DFT results

WC gives a neutral Mo vacancy (site 3 of 3) in Nb3Mo9Al4 (P-4m2) (32-atom cell) an average DOS within approximately ±0.4 eV of the Fermi level of 0.700 states/eV per atom.